Calculated properties

Crystal, Space group, Case, Theory, Remark, net spin moment [Bohr magnetons per atom]
cubic MnAu₂Ga, Fm3̄m, "uniaxial [110] strain of +2.4%, laterally clamped", PBEsol, -, 1.0
tetragonal MnZn₂CoSe₄, P4̄2m, "uniaxial [001] strain of +1.5%, laterally clamped", PBEsol, doubtful: a reported test of magnetic order or of stability may not show what is said of it, 0.2